{"compound": "T-phase (P42/nmc) ZrO2 (001) film with 6 layers of metal ions and vacuum on both sides", "system": "2 O removed from each face of the 26 Å² slab cell with 2 F added for each one, indexed using cell edges of 3.6, 3.6 and 5.2 Å", "method": "LDA on r2SCAN+rVV10 geometries", "remark": "not checked against measurements", "E(parent bulk) − E(monoclinic P21/c bulk) [meV per cation]": 54.7}
{"compound": "amorphous InGaZnO4 of low density (4.75 g/cm³)", "system": "O atom (bonded to 1 In, 1 Ga and 2 Zn at 1.91 to 2.17 Å), defect-free, quenched sample 4", "method": "DFT-r2SCAN", "remark": "such values missed their lab check; a learned potential made the glass", "electric quadrupole coupling constant C_Q of the O-17 nucleus [MHz]": 3.30, "asymmetry η_Q of the quadrupole coupling tensor": 0.45}
{"compound": "B-Ta2O5", "space_group": "C2/c", "system": "Br on O's site, on the 4e site with 2 Ta neighbours at a mean 1.91 Å", "method": "r2SCAN with HSE06 band edges", "remark": "this method missed its lab check on levels", "ZPL position for electron capture by a center of charge +3 [eV]": 3.75, "Franck–Condon shift for electron capture at charge +3 [eV]": 2.29, "average vibrational quantum for electron capture by a centre of charge +3 [meV]": 54, "lower limit on the Huang–Rhys factor for electron capture by a center of charge +3": 42.7, "classical barrier for nonradiative electron capture in the +3 charge state [eV]": 0.23, "emission FWHM at 300 K for electron capture in charge state +3 [eV]": 0.94}
{"compound": "Si(100)-(2×1) surface with one NH2 and one H per dimer and all NH2 groups aligned on one side of the row", "system": "reaction NH2* + aniline → NHPh* + NH3, lateral cell area: 1.18 nm²", "method": "r2SCAN+rVV10", "d(Si–N) of the new bond in the product [Å]": 1.75}
{"compound": "amorphous Al2O3 with 7.2×10¹⁴ OH/cm²", "system": "reaction O-H* + Hf(MeCp)2Me2 → O-Hf(MeCp)2Me* + CH4 (Hf(MeCp)2Me2 = dimethylbis(methylcyclopentadienyl)hafnium), lateral cell area: 2.22 nm²", "method": "HSE06-D3(BJ)//r2SCAN+rVV10", "remark": "not checked against measurements; one patch of a glass that a learned potential made; the slab has a lower form", "reaction energy to the adsorbed products, relative to the separated reactants [eV]": -2.96, "ΔE_rxn (separated reactants → separated products) [eV]": -2.70, "desorption energy of the gaseous by-product [eV]": 0.26}
{"compound": "the reaction acac* + CH3OH* → Hacac* + CH3O* on Ru(10-11)", "system": "Hacac: acetylacetone (enol), acac: acetylacetonate", "method": "rev-vdW-DF2", "transition-state O–H bond length for the bond being broken [Å]": 1.19, "O···H distance in the TS geometry (bond making) [Å]": 1.23, "ν‡ (magnitude of the imaginary frequency, fixed slab) [cm-1]": 577, "total net Bader charge of the adsorbed species in the TS geometry [e]": -1.15, "zero-point energy correction to the forward activation energy [eV]": -0.08}
{"compound": "HBr on the bare (010) surface of orthorhombic NiSi (Pnma, b the shortest lattice parameter)", "system": "coverage 0.89 per nm², reacted: split into Br (on Si) and H (on Si), 1 Br-H bond opened", "method": "r2SCAN+rVV10", "remark": "not checked against measurements; the thin slab distorts; the surface is metastable, as it has a lower form; other products may be lower", "reactive adsorption energy from the gas (negative if exothermic) [eV]": -2.37}
{"compound": "zincblende SiGe", "system": "Si vacancy (VSi), alloy with ordered site occupancies, energetically preferred defect structure taken separately for each charge", "method": "DD-r2SCAN", "remark": "the spin is unsure; not checked against measurements", "ΔV_rel (q = -1, E_F = E_V) [Å³]": -11.2, "relaxation volume for q = -1, E_F at the CBM [Å³]": -8.6, "rate of change of the formation energy with equibiaxial tensile strain in (001), charge -1, Fermi level at the top of the valence band [meV/%]": 79, "dE_f/dε for uniaxial stress ∥ [110] (ε > 0 in tension, q = -1, E_F = E_VBM, min. over orientations) [meV/%]": 31, "max. dE_f/dε over orientations (uniaxial stress ∥ [110], tensile ε > 0, q = -1, E_F = E_VBM) [meV/%]": 44}
{"compound": "Pt8In2As", "space_group": "P4/mmm", "system": "r2SCAN structure", "method": "HSE06 + Boltzmann transport with a constant mean free path", "remark": "the same calculation in r2SCAN missed its lab check", "apparent carrier concentration from the magnitude of the mean Hall coefficient at 295 K [×10²² cm⁻³]": 0.812, "Hall mobility at 295 K normalized to a 1 nm mean free path [cm2/V·s]": 3.42}
{"compound": "gas-phase ligand exchange Ir(acac)(CO)2 + Si2H6 → IrH(CO)2 + CH3C(O)CHC(CH3)OSiH2SiH3", "system": "acac: acetylacetonate", "method": "transition-state theory with Eckart tunneling on PBE0-D3(BJ)//ωB97X-D3(BJ)", "remark": "not checked against measurements", "log10 rate constant (cm3 molecule-1 s-1, 100 °C, high-P limit)": -29.0, "log10 rate constant (cm3 molecule-1 s-1, 200 °C, high-P limit)": -25.3, "log10 rate constant (cm3 molecule-1 s-1, 300 °C, high-P limit)": -23.4, "log10 rate constant (cm3 molecule-1 s-1, 400 °C, high-P limit)": -22.1}
{"compound": "polar orthorhombic (Pca21) HfO2 with In on 6.25% of the cation sites and compensating vacancies on 1.56% of the O sites", "system": "at zero stress, one Hf30In2O63 SQS realization, spatially uniform switching, roles of polar and spacer layers exchanged", "method": "DFT-PBEsol", "remark": "not checked against measurements", "energy offset of the reversed-polarization state from the starting state, without dopant migration [meV per formula unit]": 9.0, "spontaneous polarization P_s (half the switched charge along c) [μC/cm2]": 50.6}
{"compound": "one Bi atom on defect-free freestanding single-layer 1T-HfSe2", "system": "adsorbed state, relaxed", "method": "r2SCAN+rVV10", "Bader charge of Bi [e]": 0.47, "distance of closest approach between Bi and Se atoms [Å]": 2.65}
{"compound": "AlH3Cl(a) → AlH2Cl(a) + H(a) on the Ir(111) facet", "method": "r2SCAN+rVV10//rev-vdW-DF2", "remark": "the same calculation in rev-vdW-DF2 missed its lab check; a bond is so stretched that an adsorbate may be little more than its pieces; no saddle was found on the path", "forward barrier on the proposed reaction coordinate, measured from the adsorbed reactant [eV]": 0.17}
{"compound": "an O vacancy near the interface of amorphous ZrO2 on amorphous SiO2", "system": "1.2 Å into the amorphous ZrO2 from interface 1, total charge +2, reaction: H in the O vacancy + H on a nearby anion → the vacancy + H2", "method": "HISS", "remark": "one path at one site in one model; an end point may not be fully relaxed; more than one step, with one saddle converged; not checked against measurements", "E_a,fwd [eV]": 0.67, "barrier height for the reverse reaction [eV]": 1.22}
{"compound": "RhCl(CO)2* + O* → RhCl(CO)* + CO2* on Rh(111) (9.9 O/nm² precoverage)", "system": "simulation cell of 1.01 nm² in the surface plane", "method": "optB88-vdW//rev-vdW-DF2", "remark": "the same calculation in rev-vdW-DF2 missed its lab check on clean surfaces' barriers; the layer rearranges into a higher form than its reference, and a lower one may exist; the search may have missed a lower arrangement of the layer; the barrier may be too low, as DFT didn't follow the whole path; DFT didn't follow the whole path", "activation barrier from reactants adsorbed at infinite separation [eV]": 1.13}
{"compound": "pair of neutral Ne and Os atoms in vacuum", "system": "unrestricted formalism, lowest electronic state obtained", "method": "scalar-relativistic r2SCAN", "⟨S**2⟩ at r = 0.25 Å": 0.00, "⟨S**2⟩ at r = 0.3 Å": 2.01, "⟨S**2⟩ at r = 0.35 Å": 2.01, "⟨S**2⟩ at r = 0.4 Å": 2.01, "⟨S**2⟩ at r = 0.45 Å": 2.02, "⟨S**2⟩ at r = 0.5 Å": 2.02}
{"compound": "zinc oxide", "system": "P at the Zn position (PZn), direction-averaged, q = +3, n_def = 1e20 cm⁻³, carrier-phonon scattering not included", "method": "r2SCAN + T-matrix and Boltzmann transport", "remark": "this method missed its lab check on dopants that give free carriers; the defect's scattering is probably a little low", "reduction in lattice thermal conductivity at 300 K [%]": 52, "Δ(1/κ) at 300 K [m K/kW]": 23}
{"compound": "bulk P4mm PbTiO3", "system": "zero external stress", "method": "r2SCAN+rVV10", "remark": "not checked against measurements", "spontaneous polarization normal to (001) [μC/cm²]": 91.8}
{"compound": "amorphous In-Ga-Zn-O (In:Ga:Zn = 1:3:2)", "system": "O atom (bonded to 3 Ga; 3.30 Å from the defect) at an O vacancy (charge +2; the missing O was bonded to 1 In and 2 Ga; nearest metals Ga at 2.2 Å, In at 2.6 Å, Ga at 3.0 Å, Zn at 3.4 Å and In at 3.5 Å)", "method": "DFT-r2SCAN", "remark": "such values missed their lab check; a learned potential made the glass; includes a lasting rearrangement of the glass", "electric quadrupole coupling constant C_Q of the O-17 nucleus [MHz]": 5.19, "asymmetry η_Q of the quadrupole coupling tensor": 0.28}
{"compound": "Ca atom adsorbed on free-standing graphene containing a divacancy with 4 N-for-C substitutions around its edge", "method": "HSE06+rVV10 on r2SCAN+rVV10 geometries", "remark": "not checked against measurements; leaving the opening costs more", "penetration barrier through the sheet from the landing site [eV]": 2.11}
{"compound": "aluminum nitride", "system": "Sb at the Al position (SbAl), neutral charge state", "method": "r2SCAN + T-matrix", "remark": "not checked against measurements", "resonant frequency of phonon–defect scattering [THz]": 2.7}
{"compound": "amorphous In-Zn oxide (In:Zn = 1:2)", "system": "O atom (bonded to 2 In and 3 Zn; 3.07 Å from the defect) at interstitial H (charge +1; as a hydroxyl; nearest metals Zn at 2.5 Å, In at 2.5 Å, In at 2.7 Å, In at 2.7 Å and In at 2.8 Å)", "method": "HSE06 on r2SCAN geometries", "remark": "such values missed their lab check; a learned potential made the glass", "electric quadrupole coupling constant C_Q of the O-17 nucleus [MHz]": 2.83}
{"compound": "clean Cu(111)", "system": "ordered monolayer of the amine C18H39N (R-NH2 → RNH2*, R = octadecyl), areal density 3.64 nm⁻², 1-molecule supercell", "method": "optB88-vdW on rev-vdW-DF2 geometries", "remark": "not checked against measurements; noisy by about 0.05 eV", "bare-substrate work function [eV]": 5.08}
{"compound": "porous organosilica glass (SiCOH) with Me/Si = 2/3 (simulation cell: Si27C18O45H54)", "system": "one Kr atom, one amorphous cell, at the diffusion path's bottleneck, nearest atom 2.56 Å from its center in the gas-free matrix, minimum penetrant–matrix distance Kr–H 2.92 Å", "method": "r2SCAN+rVV10", "remark": "not checked against measurements; the glass is a bond-switching model", "permeation barrier (highest point on the lowest-barrier path through the glass, relative to the free gas) [eV]": -0.10, "diffusion activation energy E_D (maximum along the most favourable pathway through the glass, measured from the most stable site) [eV]": 0.15, "zero-point contribution to the permeation barrier [eV]": 0.01}
{"compound": "baddeleyite-type hafnium oxide", "system": "Co interstitial defect (Co_i), charge +1, spin 1, about Ci symmetry, nucleus: Co with 4 O at 2.00 to 2.04 Å and 2 Hf at 2.48 Å, part of the defect and with the most spin", "method": "r2SCAN on HSE06 geometries", "remark": "transition-metal guests' couplings missed their lab check; the orbital term is left out, and may be large; in a test radical the isotropic part was over 25% off the all-electron value", "⁵⁹Co Fermi contact coupling constant [MHz]": -62.3, "anisotropic ⁵⁹Co hyperfine parameter b (A∥ = a + 2b) [MHz]": 39.0}
{"compound": "amorphous In-Ga-Zn-O (In:Ga:Zn = 1:1:4)", "system": "O atom (bonded to 1 Ga and 3 Zn; 3.57 Å from the defect) at interstitial H (charge -1; as H on metal; nearest metals Zn at 1.6 Å, Zn at 1.9 Å, Zn at 2.6 Å, Zn at 2.8 Å and Zn at 2.9 Å)", "method": "LAK on r2SCAN geometries", "remark": "such values missed their lab check; a learned potential made the glass; usually not the lowest form at this charge; includes a lasting rearrangement of the glass; the sign means little, as η is near 1", "electric quadrupole coupling constant C_Q of the O-17 nucleus [MHz]": -1.76}
{"compound": "clean Co(0001)", "system": "reaction [C2H5O]* + MoO2Cl2 → Cl* + [C2H5O]MoO2Cl at a full inhibitor layer of ethanol (bound by EtOH → C2H5O* + ½ H2; 5.4 per nm²), 1.47 nm² supercell, gas pressure 10 Pa", "method": "transition-state theory on optB88-vdW//r2SCAN+rVV10", "remark": "not checked against measurements; from a constrained structure, not a true saddle; the adsorbed precursor is ionized, so this holds only at about one per cell; the separated products may be too high; the top may be a constrained point on the way into the layer; with estimated vibrations", "log10 of the site-normalized net reaction rate in s⁻¹ at 250 °C, with competing channels neglected": 1.8, "log10 of the site-normalized net reaction rate in s⁻¹ at 400 °C, with competing channels neglected": 1.4, "log10 of the site-normalized net reaction rate in s⁻¹ at 550 °C, with competing channels neglected": 1.3}
{"compound": "gaseous AlCl3(OH2)", "system": "name: aquatrichloroaluminium", "method": "binary-encounter-Bethe (BEB) theory on Hartree-Fock orbitals with an ωB97M-V threshold", "remark": "not checked against measurements", "k_ion (Maxwellian electrons, k_BT = 2 eV) [m³/s]": 2.1e-16, "k_ion (Maxwellian electrons, k_BT = 3 eV) [m³/s]": 2.2e-15, "k_ion (Maxwellian electrons, k_BT = 5 eV) [m³/s]": 1.7e-14, "k_ion (Maxwellian electrons, k_BT = 10 eV) [m³/s]": 9.4e-14}
{"compound": "low-density a-SiO2", "system": "one H2O molecule, guest stationary in the most stable position of one cell, its centre 2.82 Å from the nearest atom of the empty glass, nearest guest–host pair H–O at 2.32 Å", "method": "r2SCAN+rVV10", "remark": "the glass is a bond-switching model", "highest harmonic eigenfrequency of the guest with the glass immobilised [cm-1]": 3860, "2nd highest harmonic eigenfrequency of the guest with the glass immobilised [cm-1]": 3750, "3rd highest harmonic normal-mode frequency of the gas species with the glass network fixed [cm-1]": 1590, "rigid-host harmonic frequency ω of guest mode 4 (in descending order of frequency) [cm-1]": 370, "rigid-host harmonic frequency ω of guest mode 5 (in descending order of frequency) [cm-1]": 270, "rigid-host harmonic frequency ω of guest mode 6 (in descending order of frequency) [cm-1]": 240}
{"compound": "layer of adsorbed acetylacetonate ligands on the Al/Ir-terminated IrAl(110) surface", "system": "1.79 nm² cell, acac: acetylacetonate", "method": "RPBE//rev-vdW-DF2", "remark": "not checked against measurements", "mean formation energy per adsorbate at 0.6 per nm², referenced to CH4(g), H2O(g) and H2(g) [eV]": 6.27, "mean formation energy per adsorbate at 1.1 per nm², referenced to CH4(g), H2O(g) and H2(g) [eV]": 6.28, "mean formation energy per adsorbate at 1.7 per nm², referenced to CH4(g), H2O(g) and H2(g) [eV]": 6.42, "mean formation energy per adsorbate at 2.2 per nm², referenced to CH4(g), H2O(g) and H2(g) [eV]": 6.41, "mean formation energy per adsorbate at 2.8 per nm², referenced to CH4(g), H2O(g) and H2(g) [eV]": 6.56, "mean formation energy per adsorbate at 3.4 per nm², referenced to CH4(g), H2O(g) and H2(g) [eV]": 6.78}
{"compound": "Al/V co-substituted rutile TiO2 (1 Al and 1 V per 8 f.u., each replacing one Ti)", "system": "most stable configuration found, cell and ions fully relaxed, P1 symmetry, ideal rutile axes (a ≤ b)", "method": "DFT (LDA)", "remark": "not checked against measurements; undoped rutile TiO2 comes out much too soft; includes local shifts around the defects", "site-averaged Ti polar displacement δ_a [Å]": 0.017, "mean polar displacement Δ_Ti along b [Å]": 0.010, "avg. Ti polar shift ∥ c [Å]": 0.031}
{"compound": "amorphous Ga-Zn oxide (Ga:Zn = 2:1)", "system": "O atom (bonded to 2 Ga and 1 Zn at 1.80 to 2.02 Å), defect-free, quenched sample 2", "method": "r2SCAN with semicore states", "remark": "such values missed their lab check; a learned potential made the glass", "electric quadrupole coupling constant C_Q of the O-17 nucleus [MHz]": -4.85}